r²SCAN run on LiSr₂Zn₂GaN₄ (space group P2₁/m) finished: enthalpy of formation = -0.59 eV atom⁻¹
r²SCAN+rVV10 run on Cd(SH)Br (space group P63mc) finished: enthalpy of formation = -0.64 eV atom⁻¹
r²SCAN run on Li₂Pd₂Be (space group I4/mmm) finished: enthalpy of formation = -0.43 eV atom⁻¹
HSE run on SnO(SO4) (space group P-1) finished: enthalpy of formation = -1.40 eV atom⁻¹
r²SCAN run on Ba2NbVC2N2 (space group Pmma) finished: enthalpy of formation = -0.77 eV atom⁻¹
r²SCAN+U+rVV10 run on Ni(BF₄)F (space group Pnma) finished: enthalpy of formation = -2.65 eV atom⁻¹
r²SCAN+rVV10 run on CaThGeTe (space group P4/mmm) finished: enthalpy of formation = -1.25 eV atom⁻¹
r²SCANh run on Te₂O₅ (space group P2₁) finished: enthalpy of formation = -0.98 eV atom⁻¹
r²SCAN run on Pb₂Gd₂O₇ (space group Fd3̄m) finished: enthalpy of formation = -2.28 eV atom⁻¹
r²SCAN run on Pd₃ThS₄ (space group Pm3̄n) finished: enthalpy of formation = -1.11 eV atom⁻¹
r²SCAN run on KBa2Pd2 (space group P63/mmc), no spin finished: enthalpy of formation = -0.27 eV atom⁻¹
r²SCAN run on LiRu₉ (space group P3̄m1) finished: enthalpy of formation = 0.02 eV atom⁻¹
r²SCAN+D4 run on HfGeTe4 (space group Cmc21) finished: enthalpy of formation = -0.53 eV atom⁻¹
r²SCAN+U run on Y₆TiV₅O₂₄ (space group I4̄m2) finished: enthalpy of formation = -3.19 eV atom⁻¹
r²SCAN+rVV10 run on HfSb2 (space group P4/nmm) finished: enthalpy of formation = -0.43 eV atom⁻¹
r²SCAN run on NaC₆Sb₃ (space group P3̄m1) finished: enthalpy of formation = -0.03 eV atom⁻¹